HSE06 gives AlHfNiPd (11-20) [P-6m2] (d_slab = 8.3 Å) (remark: doubtful: it includes the strain energy of another functional's geometry) an E_surf of 2.0 J/m^2.
vdW-DF-cx gives Y2OI2 [C2/m] a N(E) within ~0.4 eV of EF of 0.530 states/eV per atom.
r2SCAN predicts that C3NbTaTi [P3m1] has an a of 3.136 Å and a c lattice constant of 15.34 Å.
PBEsol gives FeGa3Nb2 (10-10) [P6_3/mmc] (d_slab = 4.4 Å) an E_surf of 1.9 J/m^2.